Calculated properties

Fe3CoNi8 (space group P2/m), -1.5% biaxial strain in the (010) plane / MEAM (force field) / atomic volume: 11 Å3/atom
ordered Sn₀.₅Ge₀.₂₅Si₀.₂₅ (space group No. 25), ε_biax = +1.5% in the (001) plane / LDA (remark: doubtful) / electronic density of states near the Fermi level (within about 0.2 eV): 0.076 states/eV per atom